orthorhombic LuWN2 (space group Pnma, no. 62); r2SCAN; magnetic moment: 0.00 Bohr magnetons per atom
cubic LaW4O12 (space group Im-3m, no. 229); r²SCAN+U (remark: the magnetic order is undecided); magnetic moment: 0.04 Bohr magnetons per atom
tetragonal Mg15PbSn16P32 (space group I-4, no. 82); r²SCANh; magnetic moment: 0.00 Bohr magnetons per atom
trigonal BaCa2Br6 (space group P-31m, no. 162); r²SCAN+rVV10; magnetic moment: 0.00 Bohr magnetons per atom
Cu3FeSe4 (space group P-43m); r2SCAN; magnetic moment: 0.38 Bohr magnetons per atom
rhombohedral Y3CoO6 (space group R-3, no. 148); r2SCAN; magnetic moment: 0.00 Bohr magnetons per atom
Ti7NbN8 (space group Fm-3m); r²SCAN+rVV10; magnetic moment: 0.00 Bohr magnetons per atom
triclinic Lu24Cu23GeO72 (space group P-1, no. 2); r²SCAN+U (remark: the magnetic order is undecided); magnetic moment: 0.01 Bohr magnetons per atom